Computed values

Within r2SCAN+rVV10, K2SnI2Br2 (C2/m) is found to have a hole effective mass m$_h$* at 5° from [001] of 0.58 m₀, a hole effective mass along the b axis of 0.97 m₀ and a hole mass 5° off the bc-plane normal of 4.6 m₀.
Within r2SCAN+rVV10, WMoSe$_2$S$_2$ (P-3m1) is found to have a hole effective mass in the ab plane of 0.63 m₀ and an effective mass of holes in the c direction of 5.1 m₀.
Cs$_2$NpPu$_2$Se$_6$ (C2/m) was studied in r2SCAN+rVV10, where its hole band mass in a direction inclined at 2° to [100] equals 20 m₀ and its hole effective mass along the b axis equals 24 m₀.
Within r2SCAN+rVV10, Fr$_2$VSe$_2$S (C2/m) is found to have a hole effective mass along the b axis of 2.4 m₀ and a hole effective mass m$_h$* at 8° from [001] of 34 m₀.
KTlCaCl$_6$ (P-31c) was studied in r2SCAN+rVV10, where its hole effective mass in the ab plane equals 19 m₀ and its effective mass of holes in the c direction equals 8.6 m₀.
Ca$_2$WMoO$_6$ (P2$_1$/c) was studied in r2SCAN+U, where its hole effective mass perpendicular to the ab plane equals 2.5 m₀, its hole effective mass along the b axis equals 6.5 m₀ and its effective mass of holes in the a direction equals 7.1 m₀.
C$_{18}$H$_{36}$I$_{20}$N$_4$ (P-1) was studied in r2SCAN+rVV10, where its hole effective mass along the b axis equals 0.77 m₀, its hole effective mass m$_h$* at 3° from [001] equals 21 m₀ and its hole mass 2° off the bc-plane normal equals 31 m₀.
K2Pb(BO3)2 (R-3m) was studied in r2SCAN meta-GGA, where its hole effective mass in the ab plane equals 1.1 m₀ and its effective mass of holes in the c direction equals 28 m₀.
Within r2SCAN+U, BaLuCuFeO5 (P4mm) is found to have a hole effective mass in the ab plane of 0.38 m₀.
C$_{13}$H$_{20}$Br$_2$O$_5$ (P1) was studied in r2SCAN+rVV10, where its hole mass 20° off the bc-plane normal equals 9.4 m₀, its hole effective mass m$_h$* at 15° to the [11−1] axis equals 13 m₀ and its hole effective mass m$_h$* at 16° to the [011] axis equals 45 m₀.
C16H15FN4O (P-1) was studied in r2SCAN+rVV10, where its m$_h$* along [01−1] equals 1.1 m₀ and its hole band mass in a direction inclined at 2° to [100] equals 15 m₀.
Within r2SCAN+rVV10, CuAs$_4$S$_3$Cl (Pbcm) is found to have an effective mass of holes in the c direction of 1.1 m₀, a hole effective mass along the b axis of 2.7 m₀ and an effective mass of holes in the a direction of 2.8 m₀.